First-principles data

At the SOGGA level, Gd2BiO2 [I4/mmm] shows a density of states within about 0.4 eV of the Fermi energy of 0.142 states/eV per atom, a spin polarization around the Fermi energy of -12.23 % and a largest atomic spin magnetic moment of 6.772 μB.
According to DFT-HSE06, MoPt2-type Pt2V [Immm, no. 71] has a density of states within about 0.4 eV of the Fermi energy of 0.498 states/eV per atom, a Voigt–Reuss–Hill shear modulus of 122.1 GPa, an isotropic Young's modulus in the Voigt–Reuss–Hill (VRH) scheme of 319.5 GPa, an isotropic Poisson ratio (VRH) of 0.309, a polycrystalline longitudinal sound velocity of 5.071 km s⁻¹ and an isotropic aggregate V_S of 2.667 km s⁻¹.
At the DFT-HSE06 level, GaNiZn [P4_2/mmc, no. 131] shows a density of states within about 0.4 eV of the Fermi energy of 0.271 states/eV per atom.
At the DFT-HSE06 level, Nb3S [Pm-3n] shows a density of states within about 0.4 eV of the Fermi energy of 0.426 states/eV per atom.
At the SCAN level, Mo3Ta [Fm-3m, no. 225] shows a density of states within about 0.4 eV of the Fermi energy of 0.481 states/eV per atom.
At the vdW-DF level, Al2VZn [I-4m2, no. 119] shows a density of states within about 0.4 eV of the Fermi energy of 0.597 states/eV per atom.
According to DFT-r2SCAN, Ni3RuTaTi [R3m, no. 160] has a density of states within about 0.4 eV of the Fermi energy of 1.152 states/eV per atom.
At the DFT-HSE06 level, C3Hf2SZr2 [Cmmm, no. 65] (1/1 superlattice) shows a density of states within about 0.4 eV of the Fermi energy of 0.204 states/eV per atom.
At the DFT-r2SCAN level, Co2Mn [Fd-3m, no. 227] shows a density of states within about 0.4 eV of the Fermi energy of 0.752 states/eV per atom, a spin polarization around the Fermi energy of -62.67 % and a largest atomic spin magnetic moment of 3.783 μB.
At the TASK level, ReTe2 [P63/mmc] shows a density of states within about 0.4 eV of the Fermi energy of 0.588 states/eV per atom.
According to DFT-PBEsol, Zn2SnPbPBi2Sb [P1] (1 + 1 superlattice) has a density of states within about 0.4 eV of the Fermi energy of 0.182 states/eV per atom.
At the SG4 level, ε1-Cu3Ge [Pmmn] shows a density of states within about 0.4 eV of the Fermi energy of 0.273 states/eV per atom.
According to DFT-PBEsol, CuPtSc3 [P2/m, no. 10] (1/1 superlattice) has a density of states within about 0.4 eV of the Fermi energy of 0.901 states/eV per atom, a Voigt–Reuss–Hill shear modulus of 38.04 GPa, an isotropic Young's modulus in the Voigt–Reuss–Hill (VRH) scheme of 100.6 GPa, an isotropic Poisson ratio (VRH) of 0.323, a polycrystalline longitudinal sound velocity of 4.664 km s⁻¹ and an isotropic aggregate V_S of 2.385 km s⁻¹.
At the DFT-r2SCAN level, LuN4Ta2Y [P-3m1, no. 164] (1/1 superlattice) shows a density of states within about 0.4 eV of the Fermi energy of 0.030 states/eV per atom.
At the DFT-PBEsol level, Cu3Ir [P6_3/mmc, no. 194] shows a density of states within about 0.4 eV of the Fermi energy of 0.904 states/eV per atom.
According to DFT-r2SCAN, NOY8 [P-1, no. 2] (2/2 superlattice) has a density of states within about 0.4 eV of the Fermi energy of 1.260 states/eV per atom.